tetragonal La4Ni3In16 in P4/mmm
functional: r2SCAN
incompressibility: 66 GPa